DFT results

r2SCAN+rVV10 predicts that an unsupported (110) nanosheet comprising 8 cationic layers of m-HfO2 (P21/c) (O → 2 F substitution, 2 per 38 Å² on each side) (remark: not checked against measurements) has a mean bond length of surface oxygen with 3 cation neighbours of 2.07 Å and an average Bader charge of surface O_3c of -1.29 e.

r2SCAN-D4//ωB97X-D3(BJ) gives cleavage of the CrCl4–O bond in gas-phase CrOCl4 (remark: not checked against measurements) a bond dissociation energy (BDE) at 0 K of 2.49 eV.

DFT-PBEsol predicts that S impurity at the Σ9 (221)[1-10] symmetric tilt grain boundary in face-centered cubic Rh (solute concentration at the boundary of 1 atom/0.87 nm²) (remark: the same calculation in r2SCAN missed its lab check) has an impurity segregation energy from substitutional solution in bulk rhodium, energetically most favourable site (negative if bound) of -1.69 eV.

B2GP-PLYP-D3(BJ)//ωB97X-D3(BJ) gives gaseous Ti(C5Me5)(OMe)3 (name: trimethoxo(pentamethylcyclopentadienyl)titanium) (remark: not checked against measurements) an ionisation energy (vertical) of 7.73 eV, an AIE of 7.05 eV, an AEA of 0.14 eV and a vertical detachment energy (VDE) of the anion of 0.64 eV.

r2SCAN+rVV10 on r2SCAN geometries gives an Ni atom inserted into amorphous Si3N4 (total charge +2, EF halfway between the band edges, sample mean over cells with the metal at each cell's lowest-energy site) (remark: not checked against measurements; a learned potential made the glass; the guest binds to a flaw of the glass in some cells) a formation energy in the Ni-rich limit (bulk Ni reference) of 2.43 eV and a formation energy with μ_Ni set to the energy of an isolated Ni atom of -2.42 eV.

transition-state theory on r2SCAN+rVV10 (no better than guessing on published processes) predicts that the initial uptake of MoCl5 after the inhibitor aniline (100 Pa; a full layer wherever it stays) on bare Mo(110) versus methylated amorphous SiO2 (a model of SiOCH), with 2.8 Si-CH3 and 1.4 OH per nm² (p_precursor = 10 Pa) (remark: this method missed its lab check on sticking probabilities; first steps on ideal surfaces, not a film's selectivity; one patch of a glass that a learned potential made; the limits are for a further step that takes 1 s or no time; the slab may have a lower form; this approach missed its lab check on selectivity; uptake on SiOCH is rough) has a lower estimate of log10 of the relative uptake rate, Mo(110) vs. SiOCH, at T = 400 °C of 1.9, a lower estimate of log10 of the relative uptake rate, Mo(110) vs. SiOCH, at T = 550 °C of 1.6, an upper end of the range of log10(rate on Mo(110) / rate on SiOCH) for uptake at 400 °C of 3.7 and an upper end of the range of log10(rate on Mo(110) / rate on SiOCH) for uptake at 550 °C of 3.9.

DFT-r2SCAN predicts that NbLiO3 (R3c) (isostructural with LiNbO3, stretched biaxially to equal strains in the (0001) plane, thickness free to change) (remark: past the first instability in r2SCAN) has a length of the most stretched Li–O bond at 6% biaxial strain of 2.296 Å, a length of the most stretched Li–O bond at 8% biaxial strain of 2.438 Å, a length of the most stretched Li–O bond at 8.5% biaxial strain of 2.476 Å, a length of the most stretched Li–O bond at 9% biaxial strain of 2.529 Å, a length of the most stretched Li–O bond at 10% biaxial strain of 2.625 Å and a length of the most stretched Li–O bond at 12% biaxial strain of 2.926 Å.

r2SCAN+rVV10 gives an individual Ir adatom on a one-atom-thick Ru overlayer lattice-matched to its Ir(111) substrate (remark: the program warned about an electronic state; the added element's arrangement is assumed) an adatom–Ru bond length (shortest) at the most stable site of 2.39 Å, a height above the topmost atom of the clean surface at the most stable adsorption site of 1.69 Å, a net Bader charge at the lowest-energy adsorption site of -0.33 e and an absolute Hirshfeld spin moment of the adatom at its most stable site of 0.00 μB.

r2SCAN on r2SCAN+rVV10 geometries predicts that the reaction Si-OH + H2 → Si-H + H2O of one molecule with one Si-OH bond in amorphous SiO2 with one OH group to six Si (modelled as Si36O75H6) (at one 1.6 Å bond picked for a low product, with the attacked Si bonded to 4 O, and the leaving O to 1 H and 1 Si at an angle of 118° to the bond) (remark: barely checked against measurements; the glass is a bond-switching model; probably about 0.2 eV too low, to judge by coupled cluster on molecules; the highest of 2 saddles) has a relative TS energy ΔETS (w.r.t. the gas-phase reactant and guest-free glass) of 2.47 eV and an Ea (from the molecule's lowest state next to the bond) of 2.51 eV.

rev-vdW-DF2 predicts that Au_2/α-cristobalite SiO2(101), F coverage 4.9 per nm² (lowest-energy isomer identified, without surface reaction) (remark: the same calculation in r2SCAN+rVV10 missed its lab check) has an island binding energy per atom with respect to well-separated adatoms (> 0 if bound) of 1.21 eV, a detachment energy of one atom to an isolated adatom of 2.42 eV, an energy per atom relative to the bulk metal of 1.97 eV and a per-atom atomization energy of the supported cluster, to free atoms and the bare surface of 1.40 eV.

HSE06 at r2SCAN's lattice predicts that a complex of H in an interstitial position and Ga incorporated on the Hf sublattice (H_i–Ga_Hf) in ordered Hf0.5Zr0.5O2 (Pc) (polar orthorhombic phase, Hf and Zr in alternate (001) planes, charge 0, C1 symmetry, local vibrational mode: the 2nd highest of 2, a bend or wag of H across its bond to O) has a harmonic frequency ω of 1111 cm⁻¹.

transition-state theory on r2SCAN+rVV10 with PBEsol's prefactor gives a single Ru adatom on Cu(100) with Co in a quarter of its top layer (remark: not checked against measurements; the added element's arrangement is assumed; the prefactor is assumed, and may be tenfold off) a surface exchange rate per path for the adatom at 25 °C of 0.00094 s⁻¹, a surface exchange rate per path for the adatom at 100 °C of 1.3 s⁻¹, a surface exchange rate per path for the adatom at 250 °C of 5100 s⁻¹ and a surface exchange rate per path for the adatom at 400 °C of 500000 s⁻¹.